Calculated properties

Q: What does optB88-vdW//rev-vdW-DF2 give for the CH₂C(O)CHNCH + O → CH₂C(O)CHNC + OH reaction with all species adsorbed on Cu(111) (remark: not checked against measurements)?
A: The reaction energy (each species adsorbed separately) is -0.37 eV.

Task: estimate the r2SCAN ΔSCF result for Y on Ga's site in CuAu-I ordered InGaAs2 (space group P-4m2) (In and Ga in alternate (001) planes (the real alloy is mostly random), charge 0, atom: Ga with 4 As at 2.43 to 2.49 Å, 4.3 Å from the defect) (remark: such values missed their lab check, which had only other elements; one k-point can split like atoms by about 0.3 eV).
Answer: core-level Ga 2p binding-energy shift (relative to the perfect crystal) -0.03 eV, initial-state part of the Ga 2p shift (relative to the perfect crystal) -0.02 eV and final-state (screening) part of the Ga 2p shift (relative to the perfect crystal) -0.01 eV

Task: estimate the scalar-relativistic r2SCAN result for a two-atom system of uncharged Mn and Kr in free space (lowest electronic state found, classical scattering, repulsive part of the potential, vs. center-of-mass energy) (remark: not checked against measurements).
Answer: momentum-transfer cross section (at 100 eV) 3.95 Å², momentum-transfer cross section (at 300 eV) 2.41 Å², momentum-transfer cross section (at 1000 eV) 1.28 Å² and momentum-transfer cross section (at 3000 eV) 0.637 Å²

Q: What does HSE06 ΔSCF give for an As atom (bonded to 4 Ga at 2.45 to 2.46 Å; 7.0 Å into the GaAs from the interface) in a stack of HfO₂ on (110)-oriented GaAs (remark: atoms' shifts narrowly missed their lab check; one small model of the interface)?
A: The core-level As 3d binding-energy shift (relative to the mean line inside the GaAs) is 0.02 eV.

Q: What does transition-state theory on rev-vdW-DF2//r2SCAN+rVV10 give for the reaction O-MoOCl3* + H2S → O-MoOCl2(SH)* + HCl (co-reactant's ligand exchange; following O-H* + MoOCl4 → O-MoOCl3* + HCl; the grafted Mo is bonded to one O of the surface) on α-cristobalite SiO₂(101) with single silanols (one OH per surface Si) at 4.9 per nm² (1.63 nm² surface cell) (remark: r2SCAN+rVV10 missed its lab check on barriers; the products lie above the transition state)?
A: The log10 of the rate of crossing the barrier in s⁻¹ (from the gas at 1 Torr, per free site, 100 °C) is 1.0, the log10 of the rate of crossing the barrier in s⁻¹ (from the gas at 1 Torr, per free site, 200 °C) is 1.1, the log10 of the rate of crossing the barrier in s⁻¹ (from the gas at 1 Torr, per free site, 300 °C) is 1.2, the log10 of the rate of crossing the barrier in s⁻¹ (from the gas at 1 Torr, per free site, 400 °C) is 1.3, the log10 of the rate constant of crossing the barrier in s⁻¹ (from the adsorbed state, 100 °C) is 6.5 and the log10 of the rate constant of crossing the barrier in s⁻¹ (from the adsorbed state, 200 °C) is 7.7.

Q: What does HSE06 on r2SCAN+rVV10 geometries give for silicon substituted on the zirconium site at the 180° domain wall on (010) in ferroelectric Pca2_1 ZrO₂ (Pbca-type wall (tetragonal X_2⁻ mode changes sign, polar layers in register), net charge 0, defect at fractional position (0, 0, 0) of the nonpolar parent, wall area 54 Å² per defect, wall migration by the shift-across path (O crosses the cation plane)) (remark: not checked against measurements)?
A: The barrier for the wall to step through the defect (easier direction) is 0.533 eV, the barrier for the wall to step through the defect (harder direction) is 0.785 eV, the highest overall climb for the wall to pass the defect (easier direction) is 1.092 eV, the highest overall climb for the wall to pass the defect (harder direction) is 1.104 eV and the barrier for the same area of wall without the defect is 0.768 eV.

Task: estimate the scalar-relativistic LDA result for a two-atom system of uncharged Cr and Te in free space (lowest electronic state found, classical scattering, repulsive part of the potential, vs. center-of-mass energy) (remark: not checked against measurements).
Answer: momentum-transfer cross section (at 100 eV) 4.56 Å², momentum-transfer cross section (at 300 eV) 2.83 Å², momentum-transfer cross section (at 1000 eV) 1.47 Å² and momentum-transfer cross section (at 3000 eV) 0.770 Å²

Task: estimate the r2SCAN+rVV10 result for α-PbO2-type TiO2 with 2 Ga for Ti and 2 Sb for Ti in 8 formula units (lowest arrangement found, stress-free, space group C2/c) (remark: not checked against measurements; the α-PbO2-type cell's phonons weren't tested).
Answer: mean bond length of Ga 1.983 Å, effective coordination number of Ga 5.8, mean bond length of Ti 1.949 Å, effective coordination number of Ti 5.8, mean bond length of Sb 1.984 Å and effective coordination number of Sb 6